Computed values

Task: estimate the DFT (PBEsol) result for trigonal GaAlP₂ [P3m1].
Answer: C33 180.7 GPa, C44 38.64 GPa, ν (Hill average) 0.267, empirically predicted hardness H_V 7.231 GPa, polycrystalline P-wave velocity 6.800 km/s and transverse elastic wave velocity in the polycrystal 3.837 km/s

Task: estimate the DFT (PBEsol) result for tetragonal InGa₄As₅ [I4̄].
Answer: C33 102.2 GPa, C44 50.09 GPa, ν (Hill average) 0.255, empirically predicted hardness H_V 5.886 GPa, polycrystalline P-wave velocity 4.689 km/s and transverse elastic wave velocity in the polycrystal 2.690 km/s